First-principles data

Pt2TeSSe2 (C2/m) by r2SCAN meta-GGA => density of states within about 0.4 eV of the Fermi energy 0.236 states/eV per atom
ordered TaTe1.25Se0.75 (Cm) by optB86b-vdW => density of states within about 0.4 eV of the Fermi energy 0.544 states/eV per atom
Al2InP3 (P6322), -1.2% equibiaxial strain in (10-10) by r2SCAN+rVV10 => density of states within about 0.4 eV of the Fermi energy 0.265 states/eV per atom, strain energy 2.700 meV atom⁻¹, average in-plane stress (tensile positive) -2.187 GPa
ordered NbSe0.25S0.75 (P-6m2) by r2SCAN meta-GGA => density of states within about 0.4 eV of the Fermi energy 0.542 states/eV per atom, ω_max(Γ) of the simulation cell 379.6 cm^-1, enthalpy of mixing ΔH_mix from the P-6m2 end members NbS and NbSe -5.609 meV atom⁻¹
La2MnCoSi6 (Amm2) by HSE06 hybrid DFT => density of states within about 0.4 eV of the Fermi energy 0.295 states/eV per atom, G_H 73.60 GPa, polycrystalline Young's modulus (Hill) 183.0 GPa, ω_max(Γ) of the simulation cell 408.3 cm^-1, enthalpy of mixing ΔH_mix from the I4mm end members LaMnSi3 and LaCoSi3 -7.678 meV atom⁻¹, Poisson's ratio (Voigt–Reuss–Hill average) 0.243
NiPt5Cu4Ga2 (C2/m) by HSE06 hybrid DFT => density of states within about 0.4 eV of the Fermi energy 0.271 states/eV per atom
Zr2VW (R-3m) by DFT (PBEsol) => density of states within about 0.4 eV of the Fermi energy 1.391 states/eV per atom, G_H 39.78 GPa, polycrystalline Young's modulus (Hill) 109.2 GPa, elastic stiffness c11 197.9 GPa, elastic stiffness c12 115.8 GPa, elastic stiffness c13 115.5 GPa
BaSrCaFeO5 (Imm2) by HSE06 hybrid DFT => density of states within about 0.4 eV of the Fermi energy 0.151 states/eV per atom, near-E_F spin polarization 100 %, max. atomic spin moment m_s 3.617 μ_B, enthalpy of mixing ΔH_mix from the Immm end members BaSr2FeO5 and BaCa2FeO5 8.363 meV atom⁻¹